Simulation summary

r2SCAN+rVV10 gives Ga3Te2 (P6_3/mmc, no. 194) a density of 5.59 g/cm^3, an E_hull (compound itself excluded from the hull) of 227 meV/atom, an energy of cohesion of 2.93 eV/atom and a total DOS at the Fermi energy of 0.34 per eV per atom.
r2SCAN meta-GGA gives Cs3AgTe (P4/nmm) an E_form of -0.7 eV/atom.
r2SCAN+rVV10 predicts that HfO(NO3)2 (P21) has a net magnetization of 0.0 μB per atom.
r2SCAN meta-GGA gives a (100)-oriented surface of GaAsSe (Pbam, no. 55) an ionization potential (IP) of 5.7 eV.
r2SCAN meta-GGA predicts that NiAl3SiN5 (R3m, no. 160) has a density of 3.70 g/cm^3, an E_hull (compound itself excluded from the hull) of 211 meV/atom, an energy of cohesion of 5.47 eV/atom and a total DOS at the Fermi energy of 0.15 per eV per atom.
r2SCAN+rVV10 gives ScSn3Bi5 (P3m1, no. 156) an average volume per atom of 33 Å3/atom.
In experiments on LaPt (Cmcm), the formation enthalpy is -199 kJ/mol (298 K, high temperature calorimetry). BEEF-vdW gives LaPt (Cmcm, no. 63) (compare: elements) a formation energy calculated with the BEEF-vdW functional of -1.196 eV/atom and a σ(ΔEf) over the BEEF-vdW ensemble of 0.187 eV/atom.
r2SCAN+U predicts that Cu2OsTaO6 (R-3, no. 148) has an E(lowest non-FM order) − E(FM) of -104 meV per magnetic atom.
r2SCAN meta-GGA gives Pt4Ge (P4/nmm, no. 129) a density of 17.61 g/cm^3, an E_hull (compound itself excluded from the hull) of 4 meV/atom, an energy of cohesion of 5.57 eV/atom and a total DOS at the Fermi energy of 0.85 per eV per atom.
a learned potential, Reuss's bound at 300 K, on a structure that the potential relaxed and DFT didn't gives MgAu (I41/amd) a bulk modulus in the Reuss approximation at 300 K computed with a machine-learned force field of 88.6 GPa.
r2SCAN meta-GGA predicts that SrAg3GaSe4 (Pnna, no. 52) has a density of 6.20 g/cm^3, an E_hull (compound itself excluded from the hull) of 41 meV/atom and an energy of cohesion of 3.37 eV/atom.
r2SCAN meta-GGA gives LuCoIn2 (Cmcm, no. 63) an E_form of -0.3 eV/atom.
optB86b-vdW predicts that NaSnTe (P-3m1, no. 164) has an average volume per atom of 38 Å3/atom.
In experiments on NbTe2 (hexagonal), the density is 7.6 g/cm³ (298 K). r2SCAN+rVV10 predicts that 2H-NbTe2 (P63/mmc) has a density of 7.02 g/cm^3, an energy of cohesion of 4.47 eV/atom and a total DOS at the Fermi energy of 0.471 per eV per atom.
r2SCAN meta-GGA predicts that LiCa2NiN2 (P42/mnm) has a density of 3.18 g/cm^3, an E_hull (compound itself excluded from the hull) of 18 meV/atom and an energy of cohesion of 4.09 eV/atom.
r2SCAN+rVV10 gives LiGdHfO4 (Pnma, no. 62) (remark: the magnetic order is undecided) a max. atomic moment of 6.86 Bohr magnetons, a μ_0M_s of 0.00 T and an E(lowest non-FM order) − E(FM) of -1 meV per magnetic atom.